Simulation summary

r²SCAN run on amorphous In-Zn-O with In:Zn = 1:3, O atom (bonded to 4 Zn; 3.89 Å from the defect) at an O vacancy holding two H (charge 0; as two H on metals; the missing O was bonded to 1 In and 3 Zn; nearest metals In at 2.0 Å, Zn at 2.1 Å, Zn at 2.1 Å, Zn at 2.3 Å and In at 3.3 Å) (remark: such values missed their lab check; a learned potential made the glass) finished: quadrupole coupling C_Q of ¹⁷O = 3.54 MHz, field-gradient asymmetry η = 0.30
LAK on r²SCAN geometries run on amorphous InGaZnO4 of low density (5.53 g/cm³), O atom (bonded to 3 In and 1 Zn; 3.99 Å from the defect) at an O vacancy with one H 4.3 Å away (charge +1; as H on metal; the missing O was bonded to 3 Ga and 1 Zn; the metals nearest to the vacant site are Ga at 2.1 Å, Zn at 2.2 Å, Ga at 2.4 Å, Ga at 2.5 Å and Ga at 3.1 Å) (remark: such values missed their lab check; a learned potential made the glass; the structure isn't a minimum in HSE06) finished: quadrupole coupling C_Q of ¹⁷O = -2.39 MHz
HSE06 on r²SCAN geometries run on amorphous In-Zn-O with In:Zn = 1:1, O atom (bonded to 2 In and 2 Zn at 2.01 to 2.28 Å), no defects, quench #6 (remark: such values missed their lab check; a learned potential made the glass) finished: quadrupole coupling C_Q of ¹⁷O = 1.73 MHz
LAK on r²SCAN geometries run on a-InGaZnO (In:Ga:Zn = 1:2:1), O atom (bonded to 2 Ga and 2 Zn; 3.13 Å from the defect) at interstitial H (charge -1; as a hydroxyl; nearest metals Zn at 2.3 Å, Zn at 2.4 Å, Zn at 2.6 Å, Ga at 2.8 Å and Ga at 3.5 Å) (remark: such values missed their lab check; a learned potential made the glass; metals trap two of the electrons, and in HSE06 such forms are almost never as stable as charge +1; includes a lasting rearrangement of the glass) finished: quadrupole coupling C_Q of ¹⁷O = -3.63 MHz
HSE06 on r²SCAN geometries run on amorphous In-Ga-Zn oxide (In:Ga:Zn = 1:3:6), O atom (bonded to 1 In, 1 Ga and 2 Zn at 1.88 to 2.18 Å), defect-free, quenched sample 5 (remark: such values missed their lab check; a learned potential made the glass) finished: quadrupole coupling C_Q of ¹⁷O = 2.35 MHz
HSE06 on r²SCAN geometries run on a-InGaZnO (In:Ga:Zn = 2:3:1), O atom (bonded to 3 In and 1 Zn; 2.74 Å from the defect) at an O vacancy holding one H (charge +1; as H on metal; the missing O was bonded to 1 In, 1 Ga and 2 Zn; nearest metals Zn at 1.9 Å, Zn at 2.0 Å, Ga at 2.1 Å, In at 2.4 Å and In at 3.3 Å) (remark: such values missed their lab check; a learned potential made the glass) finished: quadrupole coupling C_Q of ¹⁷O = 1.46 MHz
HSE06 on r²SCAN geometries run on amorphous In-Zn-O with In:Zn = 2:1, O atom (neighbours Zn at 2.01 Å (which has 4 O), In at 2.11 Å (5 O), In at 2.11 Å (6 O); 2.48 Å from the defect) at an O vacancy with one H 3.8 Å away (charge -1; as H on metal; the missing O was bonded to 3 In and 1 Zn; the metals nearest to the vacant site are Zn at 1.8 Å, In at 1.8 Å, In at 2.2 Å, Zn at 2.9 Å and In at 3.2 Å) (remark: such values missed their lab check; a learned potential made the glass; it may ionize in a larger cell; metals trap two of the electrons, and in HSE06 such forms are almost never as stable as charge +1; the sign means little, as η is near 1) finished: quadrupole coupling C_Q of ¹⁷O = -4.07 MHz, field-gradient asymmetry η = 0.97
HSE06 on r²SCAN geometries run on amorphous Ga-Zn oxide (Ga:Zn = 2:1), O atom (bonded to 4 Ga at 1.82 to 2.24 Å), defect-free, quenched sample 5 (remark: such values missed their lab check; a learned potential made the glass) finished: quadrupole coupling C_Q of ¹⁷O = 3.25 MHz